DFT results

CsLiSnBr4Cl2 [C2, monoclinic] (-3% biaxial strain in the (001) plane) was studied in WC, where its strain-induced change in total energy equals 4.162 meV/atom and its average in-plane stress (tensile positive) equals -0.670 GPa.
B2NP [I-42d, tetragonal] (+2% uniaxial strain along [100]) was studied in r2SCAN-L, where its strain-induced change in total energy equals 4.660 meV/atom and its uniaxial stress σ (positive in tension) equals 8.990 GPa.
Cd3Se2Te [P3m1, trigonal] (+1.5% biaxial strain in the (0001) plane) was studied in rSCAN, where its strain-induced change in total energy equals 3.087 meV/atom and its average in-plane stress (tensile positive) equals 1.145 GPa.
Within r2SCAN+D3(BJ)-ATM, Cs2MgI2Cl2 [I4/mmm, tetragonal] (-2.25% uniaxial strain along [100]) is found to have a strain-induced change in total energy of 1.311 meV/atom and a uniaxial stress σ (positive in tension) of -0.517 GPa.
Within LAK, Sn2GeSi [C2, monoclinic] (+2.4% uniaxial strain along [100]) is found to have a strain-induced change in total energy of 4.903 meV/atom and a uniaxial stress σ (positive in tension) of 2.202 GPa.
SiC [P3m1, trigonal] (+3% uniaxial strain along [11-20]) was studied in Vashishta (force field), where its strain-induced change in total energy equals 8.944 meV/atom and its uniaxial stress σ (positive in tension) equals 9.116 GPa.
Ga7AlS8 [P3m1, trigonal] (+1% uniaxial strain along [11-20]) was studied in PET-MAD-S 1.6+D3(BJ) (machine-learned potential), where its strain-induced change in total energy equals 0.740 meV/atom and its uniaxial stress σ (positive in tension) equals 1.078 GPa.
Within MS-PBEl, GaBP2 [P3m1, trigonal] (+2% uniaxial strain along [1-100], other dimensions held) (remark: doubtful: the cells may differ in a second way, such as a distortion that only some of them made, so their differences needn't come from the stated change) is found to have a strain-induced change in total energy of 3.520 meV/atom and a uniaxial stress σ (positive in tension) of 3.908 GPa.